DFT results

Q: What does TASK give for BaLa2SnO6 (P4/mmm)?
A: The electronic DOS in a window of about ±0.2 eV centered on the Fermi energy is 0.595 states/eV per atom.

Q: What does DFT-PBEsol give for Ti2MnIr2PdIn2 (P-4m2)?
A: The electronic DOS in a window of about ±0.2 eV centered on the Fermi energy is 0.354 states/eV per atom.

Task: estimate the LDA+SOC result for Sn2ZrSe5Te (P3m1) (same cell size and shape as Sn2TiSe5Te).
Answer: electronic DOS in a window of about ±0.2 eV centered on the Fermi energy 0.182 states/eV per atom

Task: estimate the rev-vdW-DF2 result for ZrTaS2Te2 (P3m1) (under uniaxial strain of -3.6% in the [1-100] direction, other dimensions fixed).
Answer: electronic DOS in a window of about ±0.2 eV centered on the Fermi energy 0.589 states/eV per atom, strain energy 11.48 meV per atom and tension-positive uniaxial stress -4.096 GPa

Task: estimate the MS-B86bl result for Ti2NbMn3 (P4/mmm) (uniaxially strained by -1.5% along [001]) (remark: doubtful: the k-mesh, or the interpolation on it, may be too coarse).
Answer: electronic DOS in a window of about ±0.2 eV centered on the Fermi energy 0.969 states/eV per atom

Task: estimate the DFT-PBEsol result for ZnCu7 (Fm-3m).
Answer: electronic DOS in a window of about ±0.2 eV centered on the Fermi energy 0.309 states/eV per atom, modulus of rigidity (Hill average) 42.94 GPa, aggregate Young's modulus Y (VRH) 118.0 GPa, C11 182.0 GPa, C12 144.6 GPa and C44 74.13 GPa

Q: What does DFT (LDA) give for TiIrGe (P-6m2)?
A: The electronic DOS in a window of about ±0.2 eV centered on the Fermi energy is 0.616 states/eV per atom, the avg. Fermi velocity vF is 4.561 10⁵ m/s, the modulus of rigidity (Hill average) is 85.23 GPa, the aggregate Young's modulus Y (VRH) is 226.7 GPa, the energy relative to the Pnma phase is -6.82 meV per atom and the Poisson's ratio (Hill) is 0.330.

Task: estimate the DFT-PBEsol result for Sr2WAgO6 (C2/m) (+2.4% uniaxial strain along [001]).
Answer: electronic DOS in a window of about ±0.2 eV centered on the Fermi energy 0.306 states/eV per atom, strain energy 2.686 meV per atom and tension-positive uniaxial stress 2.748 GPa